Calculated properties

crystal	case	method	remark	result
the reaction BH3* → BH2* + H* on Mo(321) precovered with 3.6 N(CH3)2 per nm²	1.11 nm² cell	rev-vdW-DF2	this method missed its lab check on clean surfaces' barriers; any barrier to entering the layer is left out	apparent activation energy relative to the gas-phase reactant -2.66 eV
surface reaction Ru(acac)2(CO)₂* -> Ru(CH₃C(O)CHC(CH₂)O)(acac)(CO)₂* + H* on the (101̄5) surface of Ru precovered with 4.1 CH₃ per nm²	1.69 nm² cell, acac: acetylacetonate	RPBE//rev-vdW-DF2	any barrier to entering the layer is left out	apparent activation energy relative to the gas-phase reactant 3.00 eV
reaction Co(EtCp)2* → Co(EtCp)* + (EtCp)* on Co(0001)	-	RPBE//rev-vdW-DF2	the path may rise further; only an estimate, as no saddle converged	apparent activation energy relative to the gas-phase reactant 2.27 eV
reaction SiH3CH3* → SiH2CH3* + H* on Si-terminated PtSi(011) (axes b < a < c) precovered with 4.4 PF3 per nm²	lateral cell area: 1.58 nm²	rev-vdW-DF2	this method missed its lab check on clean surfaces' barriers; the layer has a lower arrangement that the search missed; counts from the reactant's rearranged layer; the search may have missed a lower arrangement of the layer; any barrier to entering the layer is left out	apparent activation energy relative to the gas-phase reactant 0.28 eV
reaction Co(CH₂CHCH₂)(CO)₃* → Co(CO)₃* + CH₂CHCH₂* on Si-terminated CoSi₂(111) precovered with 5.4 CH₃ per nm²	lateral cell area: 1.49 nm²	RPBE//rev-vdW-DF2	the barrier may be far too high, as the path may not begin at the reactant's lowest pose; the surface itself rearranges; a lower path may have been missed	apparent activation energy relative to the gas-phase reactant 1.70 eV
HCOOH* → COOH* + H* on Ir(111) at an hfac precoverage of 1.9 nm⁻²	1.61 nm² cell, hfac: hexafluoroacetylacetonate	rev-vdW-DF2	this method missed its lab check on clean surfaces' barriers; any barrier to entering the layer is left out	apparent activation energy relative to the gas-phase reactant -0.06 eV
the reaction Al(CH3)3* → Al(CH3)2* + CH3* on Al-terminated γ-TiAl(110) precovered with 4.4 N(CH3)2 per nm²	1.37 nm² cell	RPBE//rev-vdW-DF2	the saddle has no imaginary mode on a rigid slab; the layer rearranges into a higher form than its reference, and a lower one may exist	apparent activation energy relative to the gas-phase reactant 2.76 eV
SiH₂Cl₂* dissociation into SiHCl₂* and H* on the Si-terminated (112) surface of tetragonal WSi₂ with 14.5 preadsorbed O atoms per nm²	lateral cell area: 1.24 nm²	rev-vdW-DF2	this method missed its lab check on clean surfaces' barriers; the layer has a lower arrangement that the search missed; the barrier may be too high, as the path starts above the reactants' lowest state; the surface itself rearranges; the layer rearranges into a higher form than its reference, and a lower one may exist; may include a further rebuilding of the surface	apparent activation energy relative to the gas-phase reactant 2.15 eV; coverage-induced shift of the transition-state energy from its clean-surface value, both relative to the gas phase 2.28 eV
Al(C₂H₅)₃* → Al(C₂H₅)₂* + C₂H₅* on hfac-precovered (2.2 nm⁻²) Al-terminated θ-CuAl₂(001)	1.83 nm² cell, hfac: hexafluoroacetylacetonate	rev-vdW-DF2	this method missed its lab check on clean surfaces' barriers; the barrier may be too high, as the path starts above the reactants' lowest state; the surface itself rearranges; counts from the reactant's rearranged layer; the top may be too high, as its layer is in a higher form than the reactant's; the search may have missed a lower arrangement of the layer; any barrier to entering the layer is left out; only an estimate, as no saddle converged	apparent activation energy relative to the gas-phase reactant -0.26 eV
Cl-precovered Rh(211) (5.6 × 10¹⁴ Cl cm⁻²): O₂* → 2 O*	lateral cell area: 1.07 nm²	r2SCAN+rVV10//rev-vdW-DF2	the same calculation in rev-vdW-DF2 missed its lab check on clean surfaces' barriers; any barrier to entering the layer is left out; the saddle is mainly another motion than the bond's breaking; the slab's lower magnetic state isn't used	apparent activation energy relative to the gas-phase reactant -1.01 eV
decomposition of SiH₃N(CH₃)₂* to SiH₂N(CH₃)₂* + H* over Co/Si-terminated CoSi(100) in the presence of preadsorbed atomic chlorine (8.5 atoms/nm²)	lateral cell area: 1.17 nm²	RPBE//rev-vdW-DF2	the surface itself rearranges; the layer rearranges into a higher form than its reference, and a lower one may exist; any barrier to entering the layer is left out	apparent activation energy relative to the gas-phase reactant 1.81 eV
decomposition of AlCl* to Al* and Cl* on the (110) surface of RhAl, Al/Rh-terminated and precovered with 7.9 P per nm²	lateral cell area: 1.01 nm²	rev-vdW-DF2	this method missed its lab check on clean surfaces' barriers; the layer has a lower arrangement that the search missed; the barrier may be too high, as the path starts above the reactants' lowest state; the surface itself rearranges; counts from the reactant's rearranged layer; the top may be too high, as its layer is in a higher form than the reactant's; the search may have missed a lower arrangement of the layer	apparent activation energy relative to the gas-phase reactant -0.23 eV; coverage-induced shift of the transition-state energy from its clean-surface value, both relative to the gas phase 1.87 eV